DFT results

FeSc3O6 [#36], ferromagnetic by r2SCAN meta-GGA → magnetic moment 0.50 μB/atom
GaNi2Co [#123] by GGA-PBEsol → bulk modulus 205 GPa